Calculated properties

When MnTa3(PO4)6 [P1] is calculated with r²SCAN+U and HSE06, the wavenumber of the highest-lying longitudinal polar phonon is 1296 cm-1.
We ran r²SCAN+rVV10 on AgPb4O4Cl [P4/n] and found that its average on-site harmonic force constant for silver is 62 N/m, its average on-site harmonic force constant for lead is 154 N/m, its average on-site harmonic force constant for oxygen is 134 N/m and its average on-site harmonic force constant for chlorine is 43 N/m.
We ran r²SCAN on CuMg14AlO16 [Pmmm] (300 K) and found that its median mean free path of heat carriers is 54 nm, its κ-weighted median phonon speed is 5.2 km/s and its thermal-conductivity-weighted median phonon lifetime is 9.4 ps.
We ran r²SCAN+rVV10 on NiBSe3 [C2/m] and found that its phonon contribution to the Helmholtz free energy (T = 50 K) is 50 meV atom⁻¹, its phonon contribution to the Helmholtz free energy (T = 100 K) is 48 meV atom⁻¹, its phonon contribution to the Helmholtz free energy (T = 200 K) is 34 meV atom⁻¹, its phonon contribution to the Helmholtz free energy (T = 298 K) is 12 meV atom⁻¹, its phonon contribution to the Helmholtz free energy (T = 600 K) is -97 meV atom⁻¹ and its phonon contribution to the Helmholtz free energy (T = 1000 K) is -298 meV atom⁻¹.
When Rb3SmP2S8 [P21] is calculated with r²SCAN (remark: signs depend on the cell's orientation), the frequency-doubling coefficient d22 is -0.94 pm/V, the frequency-doubling coefficient d23 is 0.59 pm/V, the frequency-doubling coefficient d14 is -0.55 pm/V and the frequency-doubling coefficient d16 is 0.07 pm/V.
We ran HSE06+SOC on electrons in BaAu2P4 [Fddd] and found that its S (300 K, doping 1e+18 cm⁻³) is -490 uV/K, its S (300 K, doping 1e+19 cm⁻³) is -301 uV/K, its S (300 K, doping 1e+20 cm⁻³) is -148 uV/K and its S (300 K, doping 1e+21 cm⁻³) is -51 uV/K.
We ran r²SCAN on the inner-shell 3d electrons of In atoms in chalcopyrite In0.5Al0.5As [I-42d] (reference: indium, in space group 139) and found that its electron binding energy with the valence band edge Ev taken as zero is 443.82 eV, its core-level binding energy shift is -0.08 eV, its initial-state BE shift is -0.67 eV and its BE shift due to core-hole screening is 0.59 eV.
We ran r²SCAN on LaYbS3 [Pnma] (300 K) and found that its lattice thermal conductivity κL in the a direction is 1.7 W/mK, its b-direction phonon thermal conductivity kph is 1.3 W/mK and its c-axis phonon thermal conductivity kph is 1.4 W/mK.